Task: estimate the r²SCAN+rVV10 result for MoN2F4 in P-1 (+1.6% [100] uniaxial strain, lateral dimensions fixed).
Answer: average nearest-neighbor distance ⟨d_NN⟩ 1.689 Å, minimum first-shell distance around F 1.874 Å and longest F bond length in the first coordination shell 2.088 Å

Task: estimate the DFT (r2SCAN) result for titanium dioxide(B) in C2/m (+2.25% shear deformation between [001] and [010]).
Answer: average nearest-neighbor distance ⟨d_NN⟩ 1.850 Å, minimum first-shell distance around Ti 1.764 Å and longest Ti bond length in the first coordination shell 2.132 Å

Q: What does DFT (r2SCAN) give for ZrPd3Au2 in Cmmm (ε_biax = +2% in the (001) plane, all other strains zero)?
A: The average nearest-neighbor distance ⟨d_NN⟩ is 2.841 Å, the minimum first-shell distance around Pd is 2.834 Å and the longest Pd bond length in the first coordination shell is 3.048 Å.

Task: estimate the DFT (PBEsol) result for CaCoMnGe2 in I-4m2 (+1.5% biaxial strain in the (001) plane, other dimensions held).
Answer: average nearest-neighbor distance ⟨d_NN⟩ 2.523 Å, minimum first-shell distance around Co 2.375 Å and longest Co bond length in the first coordination shell 2.375 Å

Q: What does hybrid DFT (HSE06) give for CaGeP2O8 in C2/m (keeping the SrGeP2O8 lattice)?
A: The average nearest-neighbor distance ⟨d_NN⟩ is 1.633 Å and the mean Ca-site bond distance (CN = 6) is 2.576 Å.

Task: estimate the DFT (r2SCAN) result for hexagonal lithium peroxide in P63/mmc (-1.5% [11-20] uniaxial strain, lateral dimensions fixed).
Answer: average nearest-neighbor distance ⟨d_NN⟩ 1.775 Å, minimum first-shell distance around O 1.537 Å and longest O bond length in the first coordination shell 1.537 Å

Task: estimate the DFT (r2SCAN) result for HfPtSi in F-43m (+2% [001] uniaxial strain, lateral dimensions fixed).
Answer: average nearest-neighbor distance ⟨d_NN⟩ 2.643 Å, minimum first-shell distance around Si 2.643 Å and longest Si bond length in the first coordination shell 2.643 Å

Task: estimate the DFT (r2SCAN) result for MoPd2 in Immm (on the lattice of TiPd2).
Answer: average nearest-neighbor distance ⟨d_NN⟩ 2.705 Å and mean Mo-site bond distance (CN = 12) 2.800 Å

Task: estimate the DFT (r2SCAN) result for BaSrNi2Ru2Ge4 in C222 (keeping the BaCaNi2Ru2Ge4 lattice).
Answer: average nearest-neighbor distance ⟨d_NN⟩ 2.566 Å and mean Sr-site bond distance (CN = 16) 3.387 Å

Task: estimate the hybrid DFT (HSE06) result for BaGeAs2O8 in C2/m (remark: doubtful: two programs disagree under PBEsol).
Answer: average nearest-neighbor distance ⟨d_NN⟩ 1.780 Å, minimum first-shell distance around As 1.655 Å and longest As bond length in the first coordination shell 1.704 Å

Task: estimate the DFT (r2SCAN) result for La2SbSe in R-3m (keeping the La2AsSe lattice).
Answer: average nearest-neighbor distance ⟨d_NN⟩ 3.055 Å and mean Sb-site bond distance (CN = 6) 3.126 Å

Task: estimate the DFT (r2SCAN) result for SrLaCuIn in F-43m (keeping the SrLaAuIn lattice).
Answer: average nearest-neighbor distance ⟨d_NN⟩ 3.375 Å and mean Cu-site bond distance (CN = 8) 3.375 Å

Q: What does DFT (PBEsol) give for ScGaAl2N4 in Cm (-3% [001] uniaxial strain, lateral dimensions fixed)?
A: The average nearest-neighbor distance ⟨d_NN⟩ is 1.904 Å, the minimum first-shell distance around Al is 1.863 Å and the longest Al bond length in the first coordination shell is 1.932 Å.

Q: What does DFT (PBEsol) give for YB2 in I4/mmm (on the lattice of YC2)?
A: The average nearest-neighbor distance ⟨d_NN⟩ is 1.785 Å and the average distance from the B site to its first coordination shell is 1.521 Å.

Task: estimate the DFT (r2SCAN) result for RhPt2Sn in P4/mmm (+2.4% [110] uniaxial strain, lateral dimensions fixed).
Answer: average nearest-neighbor distance ⟨d_NN⟩ 2.793 Å, minimum first-shell distance around Pt 2.793 Å and longest Pt bond length in the first coordination shell 2.860 Å

Task: estimate the DFT (r2SCAN) result for Lu3InS6 in R3 (keeping the Y3InS6 lattice).
Answer: average nearest-neighbor distance ⟨d_NN⟩ 2.667 Å and mean Lu-site bond distance (CN = 6) 2.725 Å

Task: estimate the DFT (r2SCAN) result for MgZn4SSe4 in R3m (keeping the CdZn4SSe4 lattice).
Answer: average nearest-neighbor distance ⟨d_NN⟩ 2.445 Å and mean Mg-site bond distance (CN = 4) 2.544 Å

Q: What does DFT (r2SCAN) give for VAl2 in Cmmm (keeping the TiAl2 lattice)?
A: The average nearest-neighbor distance ⟨d_NN⟩ is 2.692 Å and the mean V-site bond distance (CN = 12) is 2.825 Å.

Task: estimate the hybrid DFT (HSE06) result for B4 zinc oxide (+3% shear deformation between [1-100] and [11-20]).
Answer: average nearest-neighbor distance ⟨d_NN⟩ 1.977 Å, minimum first-shell distance around Zn 1.977 Å and longest Zn bond length in the first coordination shell 1.987 Å

Q: What does DFT (r2SCAN) give for In2Ga3NAs4 in R3m (ε_biax = +3% in the (0001) plane, all other strains zero)?
A: The average nearest-neighbor distance ⟨d_NN⟩ is 2.377 Å, the minimum first-shell distance around In is 2.429 Å and the longest In bond length in the first coordination shell is 2.679 Å.

Task: estimate the hybrid DFT (HSE06) result for Pb2Sn2Se2STe in Cm (ε_biax = +3% in the (001) plane, all other strains zero) (remark: doubtful: the cells may differ in a second way, such as a distortion that only some of them made, so their differences needn't come from the stated change).
Answer: average nearest-neighbor distance ⟨d_NN⟩ 2.898 Å

Task: estimate the DFT (r2SCAN) result for HfSeH2 in R3m (keeping the HfSH2 lattice).
Answer: average nearest-neighbor distance ⟨d_NN⟩ 2.120 Å and mean Se-site bond distance (CN = 14) 2.755 Å

Q: What does DFT (PBEsol) give for In2TiF6 in C2/m (+1.5% shear deformation between [001] and [010])?
A: The average nearest-neighbor distance ⟨d_NN⟩ is 2.014 Å, the minimum first-shell distance around Ti is 1.865 Å and the longest Ti bond length in the first coordination shell is 1.905 Å.

Q: What does DFT (r2SCAN) give for CdPbSb2 in I-42d (keeping the CdSnSb2 lattice)?
A: The average nearest-neighbor distance ⟨d_NN⟩ is 2.809 Å and the mean Pb-site bond distance (CN = 4) is 2.883 Å.